Simulation summary

## dimer-reconstructed surface with H2N–Si–NH–Si(NH)–F units at an applied strain of +0.5%
r²SCAN ΔSCF with a full core hole results
Si 2p shift of the left atom: 1.24 eV
Si 2p shift of the right atom: 1.97 eV

## H2N–Si–CH2–Si–OH surface dimer under +0.5% strain
VASP (PBE, initial state) results
Si 2p shift of the left atom: 0.43 eV
Si 2p shift of the right atom: 0.11 eV

## surface of H2N–Si–Si–NH2 dimers strained by +1.5%
Quantum ESPRESSO (PBE, equivalent core) results
Si 2p shift of the left atom: 0.62 eV
Si 2p shift of the right atom: 0.57 eV

## H–Si–NH–Si–Br dimers at +0.5% strain
VASP (PBE, initial state) results
Si 2p shift of the left atom: -0.05 eV
Si 2p shift of the right atom: 0.88 eV